DFT results

With r2SCAN0, we obtain for Er$_{8}$AgAl$_{7}$O$_{24}$ in P$\bar{1}$ (remark: 4f moments left out; the magnetic order is undecided) a net magnetization of 0.1 μ_B/atom.

Calculations on MgIn$_{2}$SiP$_{4}$ in Pc with r2SCAN+rVV10 yield an elastic shear modulus of 35 GPa and a tensile modulus of 90 GPa.

With r2SCAN+rVV10, we obtain for the (210) surface of In$_{4}$AsP$_{3}$ in P$\bar{4}$3m a surface energy of 1.0 J m⁻².

Calculations on Li$_{16}$Ni$_{4}$SiO$_{4}$(PO$_{4}$)$_{7}$ in P1 with r2SCAN+U yield an average volume per atom of 11 Å3/atom.

Calculations on B11C12N9 in P-6m2 (species: N2) with DFT-r2SCAN yield an energy cost of N$_{2}$ loss of 5.20 eV per molecule and a first-stage gravimetric N$_{2}$ release capacity of 32.4 %.

Calculations on the (210) surface of Cs2WO4 in Pnma with r2SCAN+rVV10 yield a surface energy of 0.4 J m⁻².

With DFT-r2SCAN, we obtain for CsLa$_{6}$Ta$_{11}$WO$_{40}$ in P$\bar{1}$ a formation energy from the elements of -3.2 eV per atom.

With DFT-PBEsol, we obtain for BaLaMgSbO6 in Pc a net magnetization of 0.0 μ_B/atom.